{"formula": "AlGeNi", "sg": "F-43m, no. 216", "case": "+0.8% uniaxial strain along [110]", "xc": "r2SCAN+SOC", "N(E) within ~0.2 eV of E_F [states/eV per atom]": 0.332, "mean carrier speed at the Fermi energy [10⁵ m/s]": 9.100, "E(ε) − E(0) [meV/atom]": 0.440, "uniaxial tensile stress (negative in compression) [GPa]": 1.277}